DFT results

(112̄0)-oriented Y₂Cu₂GeSn surface [P3m1, #156], d_slab = 4.4 Å by BEEF-vdW (remark: doubtful: it includes the strain energy of another functional's geometry) -> surface energy σ 1.23 J m-2
(110)-oriented PdPt₈ surface [I4/mmm, #139], d_slab = 11.7 Å by HSE (remark: doubtful: it includes the strain energy of another functional's geometry) -> surface energy σ 2.01 J m-2
Ba₃WO₆ (tribarium tungstate) [C2/m, #12], (010)-oriented surface, d_slab = 9.1 Å by GGA-PBEsol -> surface energy σ 0.85 J m-2
FrLiPo [P4/nmm], (100) surface, 12.9 Å film by GGA-PBEsol -> surface energy σ 0.26 J m-2
(010)-oriented SrPS₄ surface [P1̄, #2], d_slab = 12.7 Å by HSE -> surface energy σ 0.15 J m-2
Ru [R-3m], (0001) surface, 17.1 Å film by rev-vdW-DF2 -> surface energy σ 2.87 J m-2
(010)-oriented ZnCu₂SiO₄ surface [C2/m, #12], d_slab = 5.6 Å by SevenNet-0+D3(BJ) (machine-learned potential) -> surface energy σ 0.77 J m-2
Zr2TaSi2 [P4/mbm], (100) surface, 6.8 Å film by TM (remark: doubtful: it includes the strain energy of another functional's geometry) -> surface energy σ 2.97 J m-2